Simulation summary

Q: What does rev-vdW-DF2 give for SiH4 adsorbed on Si-terminated Mo3Si(110) precovered with 7.4 Br per nm² (1.35 nm² cell) (remark: a rough estimate, and no saddle)?
A: The energy to press the molecule through the layer, relative to the gas is 0.64 eV.

Task: estimate the optB88-vdW//rev-vdW-DF2 result for Si2Cl6 adsorbed on Co/Si-terminated CoSi(100) precovered with 2.6 acac per nm² (1.56 nm² cell, acac: acetylacetonate) (remark: a rough estimate, and no saddle).
Answer: energy to press the molecule through the layer, relative to the gas 1.52 eV

Task: estimate the r2SCAN+rVV10//rev-vdW-DF2 result for Ni(CH2CHCH2)2 on Si-terminated NiSi2(111) with 7.8 Cl atoms per nm² preadsorbed (1.15 nm² cell) (remark: a rough estimate, and no saddle; the path's top lies elsewhere).
Answer: energy to press the molecule through the layer, relative to the gas 1.57 eV

Task: estimate the r2SCAN+rVV10//rev-vdW-DF2 result for N2O adsorbed on Mo(110) with an Cl precoverage of 8.9 nm⁻² (1.12 nm² cell) (remark: a rough estimate, and no saddle).
Answer: energy to press the molecule through the layer, relative to the gas 0.38 eV

Q: What does r2SCAN+rVV10//rev-vdW-DF2 give for H2 adsorbed on (10-15)-oriented Ru precovered with ethylbenzene at 2.4 × 10¹⁴ molecules/cm² (1.69 nm² cell, PhEt: ethylbenzene) (remark: a rough estimate, and no saddle)?
A: The energy to press the molecule through the layer, relative to the gas is 0.30 eV.

Task: estimate the rev-vdW-DF2 result for H2 adsorbed on Rh(111) with an F precoverage of 11.9 nm⁻² (1.01 nm² cell) (remark: a rough estimate, and no saddle).
Answer: energy to press the molecule through the layer, relative to the gas 0.21 eV

Task: estimate the optB88-vdW//rev-vdW-DF2 result for Ti(N(CH3)2)2Cl2 adsorbed on Al-terminated Al3Ti(110) precovered with 2.9 CH3CH(CH2)CH3 per nm² (1.4 nm² cell) (remark: the search may have missed a lower arrangement of the layer; a rough estimate, and no saddle; the path's top lies elsewhere).
Answer: energy to press the molecule through the layer, relative to the gas 0.01 eV